Formula, Case, Theory, Remark, Energy change of the reaction (products minus reactants) [eV]
"regular Si–O bond, near-interface, SiO2 on GaN polar faces", "1.3 Å into the amorphous SiO2 from interface 1, the Ga face, (0001), of GaN against SiO2, total charge 0, reaction: among the atoms of Si-O + HCl, a step that breaks O-H and forms O-H", RPBE, one path at one site in one model; not checked against measurements, -0.17
an O vacancy near the interface of HfO2 on Si(001), "1.1 Å into the amorphous HfO2 from interface 1, the upper (001) face of Si against HfO2, total charge 0, reaction: the O vacancy + H2 → 2 H on its cations", r2SCAN+rVV10, one path at one site in one model; the bonds that change differ from those named; the reactants have a lower arrangement; not checked against measurements, -0.47
"Si dangling-bond site (neighbours: two C, one O) near the SiO2-on-3C-SiC(001) interface", "0.8 Å into the 3C-SiC from interface 1, total charge +1, reaction: Si-H + H on an anion → bare Si + H2", HISS, one path at one site in one model; the same calculation in HSE06 missed its lab check, 0.38